DFT results

crystal  space group  case  method  result
Y2Au2Sn  Immm  -  DFT-PBEsol  lowest optical phonon at the zone centre (negative if imaginary) 27.96 cm⁻¹
ScGaAl2N4  Cmmm  +2% biaxial strain in the (100) plane  DFT-PBEsol  lowest optical phonon at the zone centre (negative if imaginary) 170.4 cm⁻¹
Ta2Si  I4/mcm  -2.4% biaxial strain in the (110) plane  DFT-r2SCAN  lowest optical phonon at the zone centre (negative if imaginary) 117.5 cm⁻¹
HfTaNi4Si4  Cmmm  -  DFT-HSE06  lowest optical phonon at the zone centre (negative if imaginary) 103.0 cm⁻¹
HfMoN2  P-6, No. 174  -  PET-OMAD-S (machine-learned potential)  lowest optical phonon at the zone centre (negative if imaginary) 135.4 cm⁻¹
KGaGeSeS3  P1, No. 1  -  PET-OMat-S+D3(BJ) (machine-learned potential)  lowest optical phonon at the zone centre (negative if imaginary) 49.08 cm⁻¹
Zr6CO2  P-31m, No. 162  -  DFT-PBEsol  lowest optical phonon at the zone centre (negative if imaginary) 108.0 cm⁻¹
ZrCuIn  P63mc, No. 186  using the ZrAuIn cell parameters  SevenNet-l3i5 (machine-learned potential)  lowest optical phonon at the zone centre (negative if imaginary) 71.77 cm⁻¹
VMo3Cu4Al4  I4mm  at 8 GPa  DFT-r2SCAN  lowest optical phonon at the zone centre (negative if imaginary) 16.24 cm⁻¹
NaBaBO3  C2/m, No. 12  -  DFT-r2SCAN  lowest optical phonon at the zone centre (negative if imaginary) 82.55 cm⁻¹; mean electronic relative permittivity 2.960; long-wavelength refractive index (mean over directions) 1.720
Mg2Hg2Se3Te  R3m, No. 160  -  DFT-r2SCAN  lowest optical phonon at the zone centre (negative if imaginary) 18.42 cm⁻¹
Li2SrGeS4  I-42m, No. 121  -  DFT-PBEsol  lowest optical phonon at the zone centre (negative if imaginary) 103.3 cm⁻¹; mean lattice thermal conductivity at 300 K 3.029 W/(m K); lattice thermal conductivity across the c axis at 300 K 3.183 W/(m K); lattice thermal conductivity along the c axis at 300 K 2.719 W/(m K); mean lattice thermal conductivity at 300 K with a single isotope of each element 3.067 W/(m K)